First-principles data

Calculations on In<sub>3</sub>BN<sub>3</sub>P [P3m1, #156] (+1% equibiaxial strain in (11-20)) with N12 yield a strain energy E<sub>s</sub> of 2.366 meV/atom and a half-trace of the in-plane stress tensor (compression negative) of 2.783 GPa.